DFT results

| Formula | Space group | Case | Method | Result |
|---|---|---|---|---|
| Cu16Zn8Ge7RuS32 | P-4, no. 81 | - | r²SCANh | calculated E_gap 1.38 eV |
| Rb2NaNbF6 | I4/mmm, no. 139 | - | r2SCAN | area-averaged γ of the equilibrium crystal shape (ECS) 0.44 J/m²; degree of flatness of the equilibrium particle shape 1.05; particle elongation (Gibbs–Wulff construction) 1; sphericity of the equilibrium crystal shape 0.96; 5 nm particle formation energy -3.024 eV per atom |
| NaV2O4F | Pmmn | (001) surface | r2SCAN | surface energy per unit area 0.34 J/m² |
| Nd4Bi3Te | I4/mmm, no. 139 | - | r²SCAN+rVV10 | mass per unit volume 8.29 g/cc; E_hull (compound itself excluded from the hull) -1 meV atom⁻¹; Fermi-level density of states 0.26 per eV per atom |